Simulation summary

substitutional Al on the W site next to Se vacancy in freestanding 2H-WSe2 monolayer by rev-vdW-DF2 (remark: a lower bound, as the guest's own compounds aren't counted; not checked against measurements) → defect formation energy in the neutral charge state, W-rich limit, bulk fcc Al as the Al reservoir 3.31 eV, defect formation energy in the neutral charge state, Se-rich limit, bulk fcc Al as the Al reservoir 2.57 eV
intralayer interstitial Ru in free-standing monolayer WS2 (2H phase) by r2SCAN+rVV10 (remark: the same atoms are lower as another defect; not checked against measurements) → E_form of the neutral defect relative to bulk hcp Ru 5.78 eV
F_S defect in freestanding single-layer 2H-MoS2 at −2% biaxial strain by r2SCAN+rVV10 (remark: not checked against measurements) → E_f (q = 0) relative to F2 gas and α-S -0.76 eV
an adatom of Sn on free-standing monolayer InSe by rev-vdW-DF2 (remark: not checked against measurements) → ΔH_f for q = 0 with α-Sn as the reservoir 1.75 eV